gaseous Si(O)MeCl⁻, doublet, anion of: chloro(methyl)oxosilicon
functional: ωB97X-D3(BJ)
Hirshfeld charge on Si: 0.11 e
Hirshfeld charge on O: -0.59 e
Hirshfeld partial charge on the methyl (Me) ligand: -0.20 e
Hirshfeld charge on Cl: -0.32 e
Hirshfeld spin population on the Si atom: 0.63
Hirshfeld spin population on the O atom: 0.16

HCHO* dissociation into HCO* and H* on the Si-terminated C49-TiSi2(021) surface (a < c < b)
functional: harmonic transition-state theory on optB88-vdW//rev-vdW-DF2
remark: the same calculation in rev-vdW-DF2 missed its lab check on barriers; the surface itself rearranges
log10(kf/s⁻¹) at 200 °C: 2.2
log10(kf/s⁻¹) at 300 °C: 4.1
log10(kf/s⁻¹) at 400 °C: 5.5

SiH3⁻ formation from Al(SiH3)2 by gas-phase DEA with loss of neutral Al(SiH3)
functional: B2GP-PLYP-D3(BJ)//ωB97X-D3(BJ)
remark: not checked against measurements
thermochemical onset at 0 K: 0.44 eV

La/Mo co-doped tetragonal ZrO2 (P42/nmc) with 6.25% La and 3.12% Mo on the cation sites, zero pressure, one Zr29La2MoO64 SQS
functional: r²SCAN+rVV10
remark: this method missed its lab check
εr^S (static, mean): 38.5
lowest eigenvalue of the clamped static dielectric tensor: 24.0
middle principal static relative permittivity at fixed strain: 41.1
maximum principal static dielectric constant, strain-clamped: 50.3

reaction Cu(acac)2* → Cu(acac)* + acac* on Al-terminated θ-CuAl2(001) precovered with 1.6 acac per nm², 1.83 nm² cell, acac: acetylacetonate
functional: optB88-vdW//rev-vdW-DF2
remark: the same calculation in rev-vdW-DF2 missed its lab check on clean surfaces' barriers; the barrier may be far too high, as the path may not begin at the reactant's lowest pose; the saddle has no imaginary mode on a rigid slab; the surface itself rearranges
TS energy vs. gas-phase reactant: -3.80 eV

amorphous TiO2 surface bearing 4.1 OH groups per nm², reaction O-H* + Hf(NMe2)4 → O-Hf(NMe2)3* + HNMe2 (Hf(NMe2)4 = tetrakis(dimethylamido)hafnium) at a full inhibitor layer of pyridine (bound by pyridine + H* → C5H6N*; 1.4 per nm²), 1.46 nm² periodic slab, gas held at 10 Pa
functional: transition-state theory on HSE06-D3(BJ)//r²SCAN+rVV10
remark: not checked against measurements; from a constrained structure, not a true saddle; one patch of a glass that a learned potential made; the reference layer relaxed to a lower form; with estimated vibrations
Arrhenius activation energy of the reaction from the adsorbed state at 250 °C: 0.56 eV
log10 of the rate constant from the adsorbed state in s⁻¹ at 250 °C: 7.7
log10 γ (γ = reaction probability per collision) at 250 °C: 0.0

gaseous SiMe2(SMe), name: (methanethiolato)dimethylsilicon
functional: binary-encounter-Bethe (BEB) theory on Hartree-Fock orbitals with an ωB97M-V threshold
remark: not checked against measurements
electron collisional ionisation rate coefficient in a Maxwellian plasma with kT_e = 2 eV: 9.3e-16 m³/s
electron collisional ionisation rate coefficient in a Maxwellian plasma with kT_e = 3 eV: 5.2e-15 m³/s
electron collisional ionisation rate coefficient in a Maxwellian plasma with kT_e = 5 eV: 2.7e-14 m³/s
electron collisional ionisation rate coefficient in a Maxwellian plasma with kT_e = 10 eV: 1.2e-13 m³/s

isolated Ru adatom on Mo(110) with 25% Ti in the top layer
functional: RPBE
remark: the same calculation in r2SCAN+rVV10 missed its lab check on metal adatoms; the added element's arrangement is assumed
E_ads (vs. isolated atom, negative = bound): -5.811 eV

rutile-structured TiO2 with Al-for-Ti and F-for-O substitutions (1 and 1, respectively, per 8-f.u. supercell), most stable configuration found, (110)-oriented film coherently strained on SnO2, P1 symmetry, ideal rutile axes with a ≤ b
functional: r²SCAN+rVV10
remark: not checked against measurements
lattice parameter a: 4.568 Å
lattice constant b: 4.591 Å
c: 3.201 Å
formula-unit volume: 33.50 Å^3
max. cell-angle deviation from 90°: 3.3 °

TiN (100), bare, reaction [C2H2N3]* + Ru(tmm)(CO)3 → [C2H2N3]Ru(tmm)(CO)2* + CO (Ru(tmm)(CO)3 = tricarbonyl(trimethylenemethane)ruthenium) at a full inhibitor layer of 1,2,4-triazole (bound by triazole → C2H2N3* + ½ H2; 5.6 per nm²), 1.78 nm² periodic slab, gas held at 10 Pa
functional: transition-state theory on optB88-vdW//r²SCAN+rVV10
remark: not checked against measurements; its electronic state is in doubt; with estimated vibrations
log10 of net reaction events per site per second at 150 °C, disregarding competing reactions: -7.3
log10 of net reaction events per site per second at 250 °C, disregarding competing reactions: -6.4
log10 of net reaction events per site per second at 350 °C, disregarding competing reactions: -5.7

amorphous Ga-Zn oxide (Ga:Zn = 1:2), O atom (bonded to 2 Ga and 1 Zn; 2.91 Å from the defect) at an O vacancy holding one H (charge +1; as H on metal; the missing O was bonded to 2 Ga and 2 Zn; nearest metals Ga at 1.7 Å, Zn at 2.5 Å, Zn at 2.7 Å, Zn at 3.4 Å and Ga at 3.6 Å)
functional: HSE06 on r²SCAN geometries
remark: such values missed their lab check; a learned potential made the glass; includes a lasting rearrangement of the glass
C_Q(¹⁷O): 5.41 MHz

gaseous ZrF(NH2), name: amidofluorozirconium
functional: ωB97M-V//ωB97X-D3(BJ)
remark: a ground state's spin is unsure
2S+1 (ground state): 3

tetragonal (P42/nmc) Hf0.5Zr0.5O2 with Nb on 12.5% of the cation sites and N on 6.25% of the anion sites, stress-free, one quasi-random Hf14Zr14Nb4O60N4 cell
functional: r²SCAN
remark: not checked against measurements; the tetragonal cell is distorted, and is tetragonal only on average
mean high-frequency relative permittivity: 5.24

aluminum-doped HfO2, monoclinic P21/c polymorph, 6.25% cation-site substitution, 1.56% of O sites vacant as compensation, in-plane lattice fixed to the polar phase's (001) plane at +2% biaxial strain, most stable orientation of this phase, one Hf30Al2O63 special quasirandom structure
functional: PBEsol
remark: not checked against measurements
min(apc, bpc, cpc): 5.098 Å
pseudocubic lattice parameter bpc, with apc ≤ bpc ≤ cpc: 5.101 Å
largest of the three pseudocubic cell lengths: 5.323 Å

cleavage of free ClO3F⁺ into ClO2F and O with the charge retained on the O fragment
functional: ωB97M-V//ωB97X-D3(BJ)
remark: not checked against measurements
ΔE of dissociation at 0 K: 3.01 eV

Si(111), with one F on each top Si atom, etch step (*Si)3SiF + CF3(g) → (*Si)2SiF(CF3) + *Si• (CF3• breaking the Si-Si back bond), 1.15 nm² cell
functional: HSE06-D3(BJ)//r²SCAN+rVV10
remark: not checked against measurements
reactant adsorption energy before reaction (negative means binding): -0.11 eV
E_rxn at the lowest-energy site found, separated reactants → product: 0.03 eV

single gas-phase pair of neutral Xe and Cs atoms, lowest state found, classical two-body scattering using the repulsive portion of V(R), COM collision energy
functional: scalar-relativistic LDA
remark: not checked against measurements
transport cross section at 100 eV: 7.03 Å²
transport cross section at 300 eV: 4.15 Å²
transport cross section at 1000 eV: 2.21 Å²
transport cross section at 3000 eV: 1.15 Å²

gaseous InCl3(NH3), name: amminetrichloroindium
functional: ωB97M-V//ωB97X-D3(BJ)
In 5s contribution to the orbital occupied by the extra electron at the optimized anion geometry: 43 %
Cl 3p contribution to the orbital occupied by the extra electron at the optimized anion geometry: 34 %
In 5p contribution to the orbital occupied by the extra electron at the optimized anion geometry: 15 %
proportion of the additional electron's orbital in the relaxed negative ion not described by the free atoms' occupied shells: 5 %
RMS radius of the excess-electron orbital in the relaxed anion: 2.2 Å

PdSi (Pnma), Pd on Si's site
functional: PBEsol + defect scattering theory
remark: not checked against measurements
orientationally averaged specific residual resistivity (dilute limit): 14.4 μΩ cm per at.%

orthorhombic (Pca2_1) Hf0.5Zr0.5O2(001) ferroelectric capacitor with Mo(110) electrodes at zero bias, 8 cation planes thick, ordered alloy, bcc Mo strained to fit the film, abrupt single-domain model, polarization counted from cubic fluorite, with Y in place of all the outermost cations and 1/2 O removed for each outermost cation at its top interface, polarized away from the top interface, at the interface that the polarization points toward
functional: r²SCAN+rVV10
remark: not checked against measurements; the film reconstructed here
area-normalised count of contacts from film zirconium to electrode molybdenum: 13.9 per nm²
minimum Zr(film)–Mo(electrode) interatomic distance d_min: 2.83 Å
average Zr(film)–Mo(electrode) contact distance: 3.23 Å

a-InGaZnO4 obtained at a quenching rate of 3 K ps⁻¹, O atom (neighbours Ga at 1.86 Å (which has 4 O), Ga at 1.98 Å (5 O), In at 2.23 Å (5 O), In at 2.26 Å (5 O); 2.31 Å from the defect) at an O vacancy holding one H (charge +1; as H on metal; the missing O was bonded to 3 In; nearest metals In at 1.9 Å, In at 2.2 Å, In at 2.3 Å, Ga at 2.9 Å and Ga at 3.5 Å)
functional: LAK on r²SCAN geometries
remark: such values missed their lab check; a learned potential made the glass
C_Q(¹⁷O): -1.74 MHz
η (EFG): 0.44

magnesium aluminium oxide spinel, copper-for-aluminum substitution (CuAl)
functional: HSE06
remark: this method missed its lab check on levels
luminescence band width at 300 K for capture of an electron by the defect with charge 0: 0.78 eV

In-Ga-Zn oxide (amorphous, 1:3:6 metal atomic ratio), O atom (bonded to 4 Zn; to 3 Zn without the defect; 3.47 Å from the defect) at interstitial H (charge +1; as a hydroxyl; nearest metals Zn at 2.5 Å, Zn at 2.5 Å, In at 2.7 Å, Ga at 2.9 Å and Zn at 3.0 Å)
functional: r²SCAN
remark: not checked against measurements; a learned potential made the glass; the structure isn't a minimum in HSE06; without the cell's charged background, about 0.2 eV higher per unit of positive charge; with the core hole its sign may differ
O 1s XPS binding energy shift (initial-state approximation) referenced to the mean of all O sites in the defect-free film: -0.20 eV
initial-state ΔBE(O 1s) vs. the same atom without the defect: 0.12 eV

amorphous HfO2 on amorphous In2O3, mean line of the regular O atoms inside the amorphous In2O3 in a stack
functional: PBEsol ΔSCF on HSE06 geometries
remark: one small model of the interface
O 1s binding energy relative to the valence band maximum of amorphous In2O3, calibrated to one measured peak: 528.51 eV

Co(0001) (one adatom), reaction Co* + 2 PF3(g) → Co(PF3)2(g) at the added Co atom (originally bonded to 3 Co), simulation cell with a 1.31 nm² cross-section parallel to the surface
functional: rev-vdW-DF2//r²SCAN+rVV10
remark: not checked against measurements
overall reaction energy, normalized per atom removed: 1.04 eV

the gas-phase dissociative ionization e⁻ + SiCl2(SMe) → SiCl2 + SMe⁺ + 2 e⁻
functional: PBE0-D3(BJ)//ωB97X-D3(BJ)
remark: not checked against measurements
thermochemical onset at 0 K: 11.19 eV

the gas-phase silylation SiH2I2 + SiH4 → SiH3SiH2I + HI
functional: CCSD(T)//ωB97X-D3(BJ)
remark: not checked against measurements; its basis overbinds saddles with such heavy atoms, so the barrier is probably too low
enthalpy of the singlet transition state relative to the separated reactants at 298 K: 206.8 kJ mol⁻¹

clean Cu(111) surface, reaction Et2S → C2H5S* + C2H5* (Et2S = diethyl sulfide), 0.88 nm² periodic slab, gas held at 10 Pa
functional: transition-state theory on rev-vdW-DF2//r²SCAN+rVV10
remark: this method missed its lab check on sticking probabilities; a structure isn't fully relaxed; the product can fall back, so it assumes a further step that takes 1 s; with estimated vibrations
log10 of net reaction events per site per second at 150 °C, disregarding competing reactions: -4.9
log10 of net reaction events per site per second at 250 °C, disregarding competing reactions: -5.8
log10 of net reaction events per site per second at 350 °C, disregarding competing reactions: -6.9
log10 of net reaction events per site per second at 450 °C, disregarding competing reactions: -7.7

gas-phase reaction ZrCp2Me2 + H2O → ZrCp2Me(OH) + CH4
functional: r²SCAN-D4//PBE0-D3(BJ)
remark: not checked against measurements; the barrier from the reactants' complex may be much higher
HTS − ΣH(separated reactants) at 298 K, one step: 8.4 kJ mol⁻¹

isolated Pd adatom on an unsupported hBN monolayer
functional: r²SCAN+rVV10
remark: not checked against measurements
formation energy of the neutral defect relative to bulk fcc Pd: 3.13 eV

the gas-phase reaction RhCp(CO)2 + NH3 → Rh(NH2)(CO)2 + CpH
functional: ωB97M(2)//PBE0-D3(BJ)
remark: not checked against measurements
heat of reaction at 298 K (ΔH, negative if exothermic): 205.7 kJ mol⁻¹

non-crystalline Ga-Zn oxide of metal composition Ga:Zn = 1:5, O atom (bonded to 1 Ga and 3 Zn at 1.93 to 2.13 Å), defect-free, melt-quenched sample 2
functional: LAK on r²SCAN geometries
remark: such values missed their lab check; a learned potential made the glass
C_Q(¹⁷O): -3.02 MHz